## BN [F-43m, No. 216], pair made of a missing N atom and an O substitutional on N (v(N)–O(N)), at the energy minimum of the migration path
hybrid DFT (HSE06) results
remark: the pair may not be bound; a rival form or path lies close; not checked against measurements
relaxation volume (charge state +2, electron reservoir at the VBM): -0.2 Å³
V_rel (q = +2, E_F = CBM): 0.9 Å³

## monoclinic ZrO2 [P21/c], C on O's site next to Ge on Zr's site, in its lowest form at each charge
DFT (r2SCAN) results
remark: not checked against measurements
relaxation volume (charge state +2, electron reservoir at the VBM): 6.3 Å³
V_rel (q = +2, E_F = CBM): 6.6 Å³
formation energy shift per percent of tensile biaxial (001) strain, q = +2, at E_F = E_V: 35 meV/%
strain derivative of the defect formation energy under uniaxial tension along [100], charge state +2, Fermi level at the VBM: 81 meV/%

## HfO4Zr [Pc, No. 7], pair made of a Ti substitutional on Hf and a F substitutional on O (Ti(Hf)–F(O)), ordered alloy, lowest-energy configuration for each charge state
DD-r2SCAN results
remark: not checked against measurements
relaxation volume (charge state +1, electron reservoir at the VBM): -3.9 Å³
V_rel (q = +1, E_F = CBM): -1.8 Å³
formation energy shift per percent of tensile biaxial (001) strain, q = +1, at E_F = E_V: 72 meV/%
strain derivative of the defect formation energy under uniaxial tension along [100], charge state +1, Fermi level at the VBM: -15 meV/%

## CuAu-I ordered InGaAs2 [P-4m2], Be on Ga's site next to S on As's site, an ordered alloy, in its lowest form at each charge
hybrid DFT (HSE06) results
remark: not checked against measurements
Ω_rel at q = 0: -18.2 Å³
slope of the defect formation energy versus biaxial strain in the (001) plane (tensile positive) for charge state 0: 77 meV/%
strain coefficient of the formation energy (tension positive) for uniaxial loading along [100] of the tetragonal cell with free lateral relaxation, most negative or least positive over orientations, charge 0: 33 meV/%
upper limit over orientations of the formation energy vs. tensile strain slope, [100] uniaxial stress in the tetragonal setting, charge 0: 42 meV/%

## rhombohedral LaAlO3 [R-3c], interstitial Ge, in the lowest form on its migration path
DFT (r2SCAN) results
remark: rough, as the host's stress is far from linear; a rival form or path lies close; not checked against measurements
relaxation volume (charge state +4, electron reservoir at the VBM): 21.7 Å³
V_rel (q = +4, E_F = CBM): 17.9 Å³

## C-type O3Sc2, pair made of a missing O atom and a Mg substitutional on Sc (v(O)–Mg(Sc)), ground-state structure at each charge state q
DFT (r2SCAN) results
remark: not checked against measurements
Ω_rel at q = 0: -1.5 Å³

## C [Fd-3m, No. 227], pair made of substitutional N and substitutional Be (N(C)–Be(C)), ground-state structure at each charge state q
hybrid DFT (HSE06) results
relaxation volume (charge state -1, electron reservoir at the VBM): 3.0 Å³
V_rel (q = -1, E_F = CBM): 2.1 Å³
formation energy shift per percent of tensile biaxial (001) strain, q = -1, at E_F = E_V: -153 meV/%
minimum ∂E_form/∂ε over orientations, uniaxial tension along [110] with lateral relaxation, charge state -1, Fermi level at E_v: -80 meV/%
maximum strain derivative of the defect formation energy over orientations, uniaxial tension along [110], charge state -1, Fermi level at the VBM: -71 meV/%

## beta-Si3N4 [P63/m], C on Si's site next to C on Si's site, in its lowest form at each charge
DFT (r2SCAN) results
remark: not checked against measurements
relaxation volume (charge state +1, electron reservoir at the VBM): -15.1 Å³
V_rel (q = +1, E_F = CBM): -12.8 Å³

## O4SiZr [I4_1/amd, No. 141], pair made of a missing O atom and a F substitutional on O (v(O)–F(O)), ground-state structure at each charge state q
DFT (r2SCAN) results
remark: not checked against measurements
relaxation volume (charge state +1, electron reservoir at the VBM): -2.7 Å³
V_rel (q = +1, E_F = CBM): 1.8 Å³
formation energy shift per percent of tensile biaxial (001) strain, q = +1, at E_F = E_V: 32 meV/%
minimum ∂E_form/∂ε over orientations, uniaxial tension along [100] with lateral relaxation, charge state +1, Fermi level at E_v: -18 meV/%
maximum strain derivative of the defect formation energy over orientations, uniaxial tension along [100], charge state +1, Fermi level at the VBM: 49 meV/%

## wurtzite GaN [P6_3mc, No. 186], pair made of a Be substitutional on Ga and a Be substitutional on Ga (Be(Ga)–Be(Ga)), ground-state structure at each charge state q
hybrid DFT (HSE06) results
remark: not checked against measurements
relaxation volume (charge state -1, electron reservoir at the VBM): -10.4 Å³
V_rel (q = -1, E_F = CBM): -16.5 Å³
formation energy shift per percent of tensile biaxial (001) strain, q = -1, at E_F = E_V: 281 meV/%
minimum ∂E_form/∂ε over orientations, uniaxial tension along [100] with lateral relaxation, charge state -1, Fermi level at E_v: 94 meV/%
maximum strain derivative of the defect formation energy over orientations, uniaxial tension along [100], charge state -1, Fermi level at the VBM: 98 meV/%

## 3C-CSi [F-43m, No. 216], Sc substitutional on Si (Sc(Si)), ground-state structure at each charge state q
hybrid DFT (HSE06) results
remark: the spin is unsure; not checked against measurements
relaxation volume (charge state +1, electron reservoir at the VBM): 9.2 Å³
V_rel (q = +1, E_F = CBM): 8.8 Å³
biaxial strain coefficient of the defect formation energy ((001) plane, tensile positive), lowest value over all orientations, charge state +1, Fermi energy at the valence-band edge: -185 meV/%
upper bound over defect orientations of the formation energy change per unit tensile biaxial strain in the (001) plane, charge +1, Fermi level at VBM: -173 meV/%
minimum ∂E_form/∂ε over orientations, uniaxial tension along [110] with lateral relaxation, charge state +1, Fermi level at E_v: -101 meV/%
maximum strain derivative of the defect formation energy over orientations, uniaxial tension along [110], charge state +1, Fermi level at the VBM: -91 meV/%

## β-Ga2O3, pair made of a Zn substitutional on Ga and a Mg substitutional on Ga (Zn(Ga)–Mg(Ga)), ground-state structure at each charge state q
hybrid DFT (HSE06) results
remark: not checked against measurements
relaxation volume (charge state -1, electron reservoir at the VBM): 6.9 Å³
V_rel (q = -1, E_F = CBM): -0.5 Å³

## diamond-cubic Ge [Fd-3m, No. 227], pair made of a F interstitial defect and substitutional S (F(i)–S(Ge)), ground-state structure at each charge state q
hybrid DFT (HSE06) results
relaxation volume (charge state +1, electron reservoir at the VBM): 12.2 Å³
V_rel (q = +1, E_F = CBM): 20.4 Å³
formation energy shift per percent of tensile biaxial (001) strain, q = +1, at E_F = E_V: -72 meV/%
minimum ∂E_form/∂ε over orientations, uniaxial tension along [110] with lateral relaxation, charge state +1, Fermi level at E_v: -50 meV/%
maximum strain derivative of the defect formation energy over orientations, uniaxial tension along [110], charge state +1, Fermi level at the VBM: -20 meV/%

## alpha-quartz O2Si [P3_221, No. 154], pair made of a H interstitial defect and a Sn substitutional on Si (H(i)–Sn(Si)), ground-state structure at each charge state q
DD-r2SCAN results
remark: depends on the cell's size; not checked against measurements
relaxation volume (charge state -1, electron reservoir at the VBM): 47.5 Å³
V_rel (q = -1, E_F = CBM): 26.8 Å³
formation energy shift per percent of tensile biaxial (001) strain, q = -1, at E_F = E_V: -185 meV/%
minimum ∂E_form/∂ε over orientations, uniaxial tension along [100] with lateral relaxation, charge state -1, Fermi level at E_v: -110 meV/%
maximum strain derivative of the defect formation energy over orientations, uniaxial tension along [100], charge state -1, Fermi level at the VBM: -26 meV/%

## cuprite Cu2O, pair made of a Mg substitutional on Cu and a Cl substitutional on O (Mg(Cu)–Cl(O)), ground-state structure at each charge state q
hybrid DFT (HSE06) results
remark: not checked against measurements
relaxation volume (charge state -1, electron reservoir at the VBM): -3.3 Å³
V_rel (q = -1, E_F = CBM): -7.1 Å³

## OsAl [Pm-3m], I trapped at a vacancy of Os, I next to 8 Al and 6 Os
DFT (r2SCAN) results
remark: rough, from a coarse k-mesh
V_rel: 11.4 Å³

## cubic Y2O3 [Ia-3], interstitial S, in the lowest form on its migration path
DFT (r2SCAN) results
remark: not checked against measurements
relaxation volume (charge state +2, electron reservoir at the VBM): 15.6 Å³
V_rel (q = +2, E_F = CBM): 24.3 Å³

## zinc-blende InP, Hg substitutional on In (Hg(In)), ground-state structure at each charge state q
DFT (r2SCAN) results
relaxation volume (charge state -1, electron reservoir at the VBM): -1.1 Å³
V_rel (q = -1, E_F = CBM): -14.7 Å³
formation energy shift per percent of tensile biaxial (001) strain, q = -1, at E_F = E_V: 4 meV/%
strain derivative of the defect formation energy under uniaxial tension along [110], charge state -1, Fermi level at the VBM: 2 meV/%

## A-La2O3, pair made of a Ge substitutional on La and a Ge substitutional on La (Ge(La)–Ge(La)), ground-state structure at each charge state q
hybrid DFT (HSE06) results
remark: the pair may not be bound; not checked against measurements
relaxation volume (charge state +2, electron reservoir at the VBM): -1.2 Å³
V_rel (q = +2, E_F = CBM): 0.5 Å³
formation energy shift per percent of tensile biaxial (001) strain, q = +2, at E_F = E_V: 338 meV/%
minimum ∂E_form/∂ε over orientations, uniaxial tension along [100] with lateral relaxation, charge state +2, Fermi level at E_v: -120 meV/%
maximum strain derivative of the defect formation energy over orientations, uniaxial tension along [100], charge state +2, Fermi level at the VBM: 151 meV/%

## zinc-blende AsB, Sc substitutional on B (Sc(B)), ground-state structure at each charge state q
DFT (r2SCAN) results
remark: not checked against measurements
Ω_rel at q = 0: 18.8 Å³
slope of the defect formation energy versus biaxial strain in the (001) plane (tensile positive) for charge state 0: -254 meV/%
lowest slope of formation energy vs. tensile strain among defect orientations, uniaxial stress along [110], charge 0: -204 meV/%
dE_f/dε for uniaxial stress ∥ [110] (ε > 0 in tension, q = 0, max. over orientations): -47 meV/%

## monoclinic HfO2 [P21/c], S on O's site next to Sn on Hf's site, in its lowest form at each charge
DD-r2SCAN results
remark: not checked against measurements
relaxation volume (charge state +2, electron reservoir at the VBM): 5.1 Å³
V_rel (q = +2, E_F = CBM): 7.6 Å³
formation energy shift per percent of tensile biaxial (001) strain, q = +2, at E_F = E_V: -176 meV/%
strain derivative of the defect formation energy under uniaxial tension along [100], charge state +2, Fermi level at the VBM: 10 meV/%

## rock-salt MgO, pair made of a N substitutional on O and a N substitutional on O (N(O)–N(O)), ground-state structure at each charge state q
hybrid DFT (HSE06) results
remark: not checked against measurements
relaxation volume (charge state -1, electron reservoir at the VBM): 7.1 Å³
V_rel (q = -1, E_F = CBM): -3.3 Å³

## HfSiO4 [I41/amd], C on O's site next to a vacancy of O, in the lowest form on its migration path
hybrid DFT (HSE06) results
remark: a rival form or path lies close; not checked against measurements
relaxation volume (charge state -2, electron reservoir at the VBM): 5.3 Å³
V_rel (q = -2, E_F = CBM): -2.6 Å³

## NbAl3 [I4/mmm], He migration by the interstitial mechanism, at the highest saddle for diffusion within the (001) plane, He next to 3 Al and 1 Nb
DFT (r2SCAN) results
remark: rough, from a coarse k-mesh
V_rel: 9.2 Å³